Simulation summary

* Sb₄Se₃ [R-3m, No. 166]: OFR2 calculated HOMO-LUMO energy gap ΔE_HL 0.063 eV
* Ba₂ScBiO₆ [R-3, No. 148], neutral lithium interstitial defect, supercell size: 30 atoms, reference: pure elements: optPBE-vdW (remark: doubtful: it includes the strain energy of another functional's geometry) defect formation enthalpy ΔH_f 0.2 eV
* LaPtAuSi2, (100) film, about 11 Å thick (on the ordered crystal's own axes), with Pd for the outermost Au: DFT-HSE06 calculated band gap 0.0 eV
* LaCoO₃ [Pnma, No. 62], chlorine atom occupying an oxygen lattice site (site 1 of 2), 4.17% Cl doping: vdW-DF-cx density of states within about 0.4 eV of the Fermi energy 0.651 states/eV per atom, spin polarisation of the electronic states near the Fermi level -51.26 %, net spin magnetic moment per cell 9.725 μB, maximum atom-resolved spin moment 1.220 μB
* NiCuAl₄(10-10) surface [P-3m1, No. 164], 4.9 Å thick layer: DFT-PBEsol surface energy γ 1.3 J/m²
* Rh₅Pt [P-62m, No. 189], neutral rhodium-on-platinum antisite defect, 36-atom supercell: DFT-PBEsol density of states within about 0.4 eV of the Fermi energy 1.689 states/eV per atom
* SrTeO4 [Pbcn], (001) surface, 7.6 Å film: DFT-HSE06 ionization energy 7.7 eV
* α-UO₃ [P-3m1, No. 164], neutral helium interstitial defect, 36-atom supercell: DFT-PBEsol largest displacement magnitude among host-lattice atoms 0.116 Å
* In4Ga2Te3Se3 [Cm], As substituting for Te (next to 2 Ga and 1 In), 1 in 9: optB88-vdW (remark: doubtful: it includes the strain energy of another functional's geometry) energy of substitution 1.1 eV
* Zr5FePt2 [Pbam], (100) surface, 10.7 Å film: DFT-r2SCAN E_vac − E_F 3.1 eV
* Nb₁₃Au₃ [Pmmm, No. 47], neutral gold vacancy defect (site 1 of 2), 32-atom supercell: DFT-HSE06 density of states within about 0.4 eV of the Fermi energy 0.844 states/eV per atom
* Mg₄CuIn [C2/c, No. 15], zinc atom occupying a magnesium lattice site (13-fold site), substituted fraction x = 1/16: PET-MAD-S 1.6 (machine-learned potential) energy of substitution 0.3 eV
* ordered Zn₀.₁Cd₀.₃Hg₀.₆S₀.₂Te₀.₈ [Cm, No. 8]: DFT-PBEsol ΔE_mix vs. R3m Cd₂Hg₃STe₄ and R3m Zn₂Hg₃STe₄ -11.04 meV atom⁻¹
* CaIn₂O₄ [Cmcm, No. 63], neutral oxygen vacancy defect (next to 2 Ca and 3 In), supercell size: 28 atoms, reference: pure elements: optB88-vdW (remark: doubtful: it includes the strain energy of another functional's geometry) defect formation enthalpy ΔH_f 4.6 eV
* Ag₄CdGe₂S₇ [Cc, No. 9]: SCAN0 calculated maximum gap around the Fermi energy 2.703 eV, calculated HOMO-LUMO energy gap ΔE_HL 2.703 eV
* Bi₃Sb₅O₁₄ [P1, No. 1]: DFT-HSE06 median optical transition energy 7.296 eV
* YRhPdZn [F-43m, No. 216]: DFT-PBEsol density of states within about 0.2 eV of the Fermi energy 0.520 states/eV per atom, mean Fermi velocity ⟨v_F⟩ 4.262 10⁵ m/s
* ZrIrSn [P-62c, No. 190], gold atom occupying an iridium lattice site (10-fold site), substituted fraction x = 1/12: DFT-HSE06 density of states within about 0.4 eV of the Fermi energy 0.243 states/eV per atom
* MgPb3S4 [R-3m], neutral Pb vacancy (site 1 of 2), 32-atom cell, from the pure elements: rSCAN defect formation enthalpy ΔH_f 2.5 eV
* Ag₂TlAsS₄(010) surface [I222, No. 23], 16.9 Å thick layer: SCAN+rVV10 (remark: doubtful: the cells may differ in a second way, such as a distortion that only some of them made, so their differences needn't come from the stated change) calculated E_g^dir 1.376 eV
* VCrRuGa(110) surface [F-43m, No. 216], 6.3 Å thick layer: PBEsol+DMFT largest persistent d-electron local moment in the paramagnet 3.731 μB, maximum instantaneous local moment of a d shell 3.933 μB
* Ca₄InSnGe₄ [P4/m, No. 83]: DFT-r2SCAN density of states within about 0.4 eV of the Fermi energy 0.387 states/eV per atom
* MoRu(100) surface [C2, No. 5], 3.5 Å thick layer: DFT-r2SCAN density of states within about 0.2 eV of the Fermi energy 1.091 states/eV per atom
* Sr₂AgGa(010) surface [Amm2, No. 38], 4.5 Å thick layer: r2SCAN+SOC (remark: doubtful: it includes the strain energy of another functional's geometry) surface energy γ 0.6 J/m²